{"compound": "the reaction Ru(CH2CHCHCH2)(PhEt)* + O* → Ru(cyclo[C(CH2CH2)CHCHCHCHCH])(CH2CHCHCH2)* + OH* on Ru(10-15)", "system": "PhEt: ethylbenzene", "method": "RPBE//rev-vdW-DF2", "remark": "this method puts whole depositions too far uphill; a bond is so stretched that an adsorbate may be little more than its pieces", "ΔE_rxn (species adsorbed separately) [eV]": -0.68}
{"compound": "bare (110) face of molybdenum", "system": "reaction MoO2Cl2 → MoO2Cl* + Cl* at a full inhibitor layer of CF3COOH (bound by CF3COOH → C2OF3* + O* + ½ H2; 3.9 per nm²), 1.54 nm² supercell", "method": "r2SCAN+rVV10", "remark": "not checked against measurements", "ΔE_rxn (separated reactants → adsorbed products) [eV]": -0.77}